Compound; Symmetry; System; Functional; Remark; Result
titanium vanadium aluminum nitride (Ti5V3Al2N6); P3m1; substitutional hafnium impurity at the titanium site (site 3 of 5), dopant: Hf, 5%; r²SCAN+SOC; -; electronic DOS in a window of about ±0.4 eV centered on the Fermi energy 0.512 states/eV per atom
intermetallic Ti6IrCu; Pm-3; -; DFT (r2SCAN); -; computed electronic band gap 0.00 eV
strontium gold phosphide (SrAuP); P-6m2; substitutional silver impurity at the gold site, dopant: Ag, 25%; DFT (LDA); -; electronic DOS in a window of about ±0.4 eV centered on the Fermi energy 0.224 states/eV per atom
RbHgBiBr6; P312; (11-20) surface, 3.7 Å film; r²SCAN+SOC; doubtful: it includes the strain energy of another functional's geometry; surface energy per unit area 0.13 J/m2
intermetallic Ta2AuAl(100) slab; I4/mmm; 9.7 Å thin film; DFT-PBEsol; -; workfunction 4.31 eV
chalcopyrite magnesium silicon arsenide; I-42d; substitutional yttrium impurity at the magnesium site, 1 out of 16; DFT (r2SCAN); doubtful: the moment doesn't fit the electron count, so bands are partly filled on this k-mesh; "net spin magnetic moment per cell 0.750 Bohr magnetons; largest atomic spin magnetic moment 0.167 Bohr magnetons"
Ce2N2Se; P-3m1; (10-11) surface, 6.1 Å film; DFT (r2SCAN); -; surface energy per unit area 1.27 J/m2
copper gallium germanide (Cu4GaGe); C2/m; -; DFT-PBEsol; -; electronic DOS in a window of about ±0.4 eV centered on the Fermi energy 0.228 states/eV per atom